Computed values

Crystal  Symmetry  Case  Method  Result
V7Ge  Pm-3  Sn substituting for Ge, 1 in 4  DFT-PBEsol  energy of substitution 1.22 eV
Bi5Sb7  -  film with its surfaces parallel to the (010) planes, approximately 13 Å in thickness, {11-20}-oriented in the parent hexagonal frame, tin in place of the outermost antimony  DFT (r2SCAN)  work function Φ 4.06 eV